Simulation summary

Crystal; Space group; Case; Method; Remark; Result
the reaction SiH2Cl2* → SiHCl2* + H* on Si-terminated NbSi2(10-12) precovered with 16.3 F per nm²; -; 1.53 nm² cell; r2SCAN+rVV10//rev-vdW-DF2; "the same calculation in rev-vdW-DF2 missed its lab check on clean surfaces' barriers; the layer has a lower arrangement that the search missed; the surface itself rearranges; counts from the reactant's rearranged layer; may include a further rebuilding of the surface; no saddle, and the path may rise further"; energy of the proposed path's top relative to the gas-phase reactant 1.07 eV
polar orthorhombic (Pca21) Hf₀.₅Zr₀.₅O₂ with Pr on 6.25% of the cation sites and compensating vacancies on 1.56% of the O sites; -; stress-free, one quasi-random Hf15Zr15Pr2O63 cell, single domain, axis 1 the long one and 3 along the polarization as counted from fluorite; r2SCAN+rVV10; not checked against measurements; "elastic constant C44 87 GPa; elastic constant C55 81 GPa; elastic constant C66 115 GPa"
MgO; Fm-3m; Cr on Mg's site, net spin 2 μB at charge +2 and 3 μB at charge +1; HSE06 hybrid DFT; such barriers missed their lab check, and real ones can be far lower; "classical capture barrier from the configuration-coordinate curves (hole capture at charge +1) 0.08 eV; Marcus capture barrier (hole capture at charge +1) 0.08 eV"
Al3Sc; Pm-3m; L12 structure, in shear on (110) along [1-10], other stresses relaxed; r2SCAN meta-GGA; not checked against measurements; engineering shear strain at the peak stress 19.2 %
O vacancy near the nitrided SiO₂/4H-SiC interface (polar faces); -; 5.4 Å into the amorphous SiO2 from interface 2, the C face, (000-1), of 4H-SiC against nitrided SiO2, at a site bonded to 2 Si; HSE06 hybrid DFT; "one site in one model; the carrier is trapped on other atoms nearby; its rebonding leaves an atom further out short of a bond; this method missed its lab check"; isotropic C-13 hyperfine coupling of the atom with the most spin (charge state +1) 110.5 MHz
aqueous cleavage of the Ga-O bond of Ga(OH)2(H2O)-OSn(OH)3 (a cluster model of an oxide of In, Ga, Zn or Sn, such as IGZO or ITO) by HF with H3O⁺; -; 3 further explicit waters, etchant at 1 mol/L, its parts already together, a path on which the metal first binds the new group; ωB97M-V/SMD//B3LYP-D4; "this method missed its lab check; includes the metal's uptake of water; the metal may hold too few waters; forms with a further bridge, which can be much lower, were left out"; "electronic energy of the reactant complex relative to the separated reactants -195.9 kJ/mol; electronic energy of the first transition state relative to the separated reactants (Ga-F forms and 2 H transfers) -154.9 kJ/mol; electronic energy of the intermediate relative to the separated reactants (with the bond whole and a new group other than water on the metal) -230.7 kJ/mol; electronic energy of the second transition state relative to the separated reactants (Ga-O breaks and H transfer) -175.5 kJ/mol; electronic energy of the product complex relative to the separated reactants -191.5 kJ/mol"
the third transition state in the aqueous cleavage of the Si-C bond of SiF3-CF3 (a cluster model of a low-k film, as made or after a plasma) by F⁻; -; "3 further explicit waters, etchant at 1 mol/L, associative path; at this point: Si-C breaks and H transfer"; ωB97M-V/SMD//B3LYP-D4; -; "Si-C Wiberg bond order (bond to the leaving group) 0.14; intrinsic atomic orbital charge on the central Si 2.03 e; intrinsic atomic orbital charge on the leaving C 0.42 e"
amorphous In-Zn oxide (In:Zn = 5:1); -; "O atom (bonded to 3 In; 3.52 Å from the defect) at an O vacancy holding two H (charge +2; as one H on metal and a hydroxyl; the missing O was bonded to 3 In; nearest metals In at 2.0 Å, In at 2.1 Å, In at 2.3 Å, Zn at 3.4 Å and In at 3.6 Å)"; r2SCAN meta-GGA; "such values missed their lab check; a learned potential made the glass"; "quadrupole coupling C_Q of ¹⁷O 3.68 MHz; field-gradient asymmetry η 0.61"
amorphous In-Ga-Zn oxide (In:Ga:Zn = 2:1:2); -; O atom (bonded to 2 In, 1 Ga and 1 Zn at 1.92 to 2.22 Å), defect-free, quenched sample 7; HSE06 on r2SCAN geometries; "such values missed their lab check; a learned potential made the glass"; quadrupole coupling C_Q of ¹⁷O -2.47 MHz
amorphous gallium-zinc oxide (1:5 Ga:Zn); -; "Zn atom (neighbours O at 1.90, 1.94 and 2.01 Å; nearest metal Ga at 2.86 Å; 1.89 Å from the defect) at an O vacancy holding one H (charge 0; as H on metal; the missing O was bonded to 1 Ga and 2 Zn; nearest metals Ga at 1.6 Å, Zn at 1.9 Å, Zn at 1.9 Å, Zn at 2.9 Å and Ga at 3.2 Å)"; HSE06 on r2SCAN geometries; "a learned potential made the glass; it may ionize in a larger cell; this form is never the stable one in HSE06"; "net s spin on the atom (in its PAW sphere) 0.029 electrons; net p spin on the atom (in its PAW sphere) 0.035 electrons; net d spin on the atom (in its PAW sphere) 0.010 electrons"
Ca/Hf co-substituted wurtzite AlN with cation-site fractions of 8.33% Ca and 8.33% Hf; -; (0001) film at +1% biaxial strain, one quasi-random Al40Ca4Hf4N48 cell, uniform polarization reversal through the layered hexagonal structure; HSE06 on r2SCAN+rVV10 geometries; not checked against measurements; switching barrier 297.5 meV per formula unit
amorphous In-Ga oxide (In:Ga = 1:5); -; "Ga atom (bonded to 5 O; 3.71 Å from the defect) at interstitial H (charge -1; as a hydroxyl; nearest metals Ga at 2.3 Å, Ga at 2.8 Å, Ga at 2.8 Å, Ga at 2.8 Å and Ga at 3.2 Å)"; HSE06 on r2SCAN geometries; "such values missed their lab check; a learned potential made the glass; the structure isn't a minimum in HSE06; metals trap two of the electrons, and in HSE06 such forms are almost never as stable as charge +1; the sign means little, as η is near 1"; quadrupole coupling C_Q of ⁷¹Ga 10.8 MHz
CH₄ on aluminum-terminated D0₂₃-structured ZrAl₃(110); -; -; rev-vdW-DF2; this method missed its lab check on binding energies; "harmonic free energy of adsorption at 10 Pa (200 °C) 0.66 eV; harmonic free energy of adsorption at 10 Pa (300 °C) 0.81 eV; harmonic free energy of adsorption at 10 Pa (400 °C) 0.95 eV"
atomic Cu on a single HfSe₂ sheet (1T polytype, isolated adatom); -; -; transition-state theory on PBEsol with r2SCAN+rVV10's prefactor; the same calculation in r2SCAN+rVV10 missed its lab check on barriers; "rate per path of hopping in the easiest direction (25 °C) 7.6 s⁻¹; rate per path of hopping in the easiest direction (100 °C) 1700 s⁻¹; rate per path of hopping in the easiest direction (250 °C) 760000 s⁻¹; rate per path of hopping in the easiest direction (400 °C) 2.3e+07 s⁻¹"
intermediate of the gas-phase ligand exchange Ni(CH2CHCH2)Cp + SiF4 → NiCpF + SiF3CH2CHCH2; -; singlet, with both the old and the new bonds; ωB97X-D3(BJ); -; "entropy at 298 K and 1 bar relative to the separated reactants -168.8 J/(mol K); total Hirshfeld charge on the first reactant's atoms 0.39 e"
Si dangling bond (backed by two Si and one Ge) with added H near the interface of nitrided SiO2 on Si0.75Ge0.25(110) strained to Si; -; 1.0 Å into the Si0.75Ge0.25 from interface 2; HSE06 hybrid DFT; "one site in one model; a lower structure may be missing; this method missed its lab check"; "binding energy (positive if bound) relative to interstitial H 9.5 Å into the Si0.75Ge0.25 (Fermi level at the VBM of Si0.75Ge0.25) 2.21 eV; binding energy (positive if bound) relative to interstitial H 9.5 Å into the Si0.75Ge0.25 (Fermi level at mid-gap of Si0.75Ge0.25) 2.66 eV; binding energy (positive if bound) relative to interstitial H 9.5 Å into the Si0.75Ge0.25 (Fermi level at the CBM of Si0.75Ge0.25) 2.06 eV"
Si(110) surface with all other sites capped by H; -; band of the Si-H stretch of SiH bonded to three Si (2 modes per cell) beside the reacting site before the step SiH2Cl2(g) → SiHCl2* + H* (at two bonded surface atoms (bare Si and bare Si)), 1.3 nm² cell; r2SCAN+rVV10; -; "mean length of the stretching bonds 1.496 Å; Cartesian force constant between the bond's two atoms (along the bond) 15.7 eV/Å²"
monoclinic gallium sesquioxide; -; substitutional titanium on the gallium site, charge 0, spin 1/2, on the Ga site with 6 O at a mean 2.00 Å, about Cs symmetry, nucleus: O with 2 Ga at 1.82 to 1.93 Å and 1 Ti at 2.01 Å, 2.01 Å from the atom with the most spin, mean of 2 alike; HSE06 hybrid DFT; -; net p spin on the atom (in its PAW sphere) -0.002 electrons
interstitial O near the interface of amorphous Al2O3 on amorphous InGa3Zn2O8; -; 0.2 Å into the amorphous InGa3Zn2O8 from interface 1, bonded to 1 O at charge +2, bonded to 2 Ga + 2 Zn at charge -2, Fermi level at the VBM of amorphous InGa3Zn2O8, against O2 molecules; r2SCAN meta-GGA; "one site in one model; the defect moves or rebonds away from this site; not checked against measurements"; formation energy (charge 0) 1.01 eV
gas-phase reaction SiH₂(N(CH₃)₂)(NH₂) + NH₃ → SiH(N(CH₃)₂)(NH₂)₂ + H₂; -; -; ωB97X-D3(BJ); -; "Si-H distance (reacting bond in the first reactant) 1.49 Å; Si-H Mayer bond order (reacting bond in the first reactant) 0.95; Hirshfeld charge on the Si in the first reactant 0.38 e; H-N distance (reacting bond in the second reactant) 1.01 Å; H-N Mayer bond order (reacting bond in the second reactant) 1.00"
CoSi2; Fm-3m; randomly placed Al atoms on Si sites, 2.9 per 100 lattice sites, or 4% of the Si sites; r2SCAN on PBEsol geometries; -; density of states at the Fermi level 0.35 states/(eV atom)
monoclinic hafnium(IV) oxide; P2₁/c, no. 14; substitutional technetium on the hafnium site, charge -2, spin 1/2, about C1 symmetry; HSE06 hybrid DFT; -; "net spin on all the Hf atoms 0.00 electrons; net spin on all the O atoms 0.13 electrons; net spin on all the Tc atoms 0.88 electrons"
anosovite-type tritantalum pentanitride; -; substitutional beryllium on the tantalum site, on the 8f site with 6 N neighbours at a mean 2.09 Å; r2SCAN meta-GGA; -; "Bader charge of the Be atom (defect charge +1) 1.75 e; Bader charge of the Be atom (defect charge -3) 1.73 e"
amorphous SiO2 with 4.1 F per nm²; -; "etch step (*O)SiF3 + CF3(g) → *OCF3 + SiF3(g) (CF3• breaking the last Si-O back bond, from the O side; once the site has reacted with 1 HF), at a site where one Si atom starts bonded to F at 1.56, F at 1.56, F at 1.57, O at 1.60 Å, 1.45 nm² cell"; RPBE//r2SCAN+rVV10; "r2SCAN+rVV10 missed its lab check on barriers; includes a rearrangement after desorption; one patch of a glass that a learned potential made; one site of one small amorphous model; semilocal DFT tends to lower or remove radicals' barriers; the surface is metastable, as it has a lower form"; overall barrier (largest rise from any state to a later one, desorption included) 2.51 eV